Computed values

A sheet of InSbSeTe2 (-1% biaxial strain in its plane) was studied in PET-OMat-S (machine-learned potential), where its E(ε) − E(0) equals 1.551 meV/atom and its mean normal membrane stress (tension positive) equals -0.825 N/m.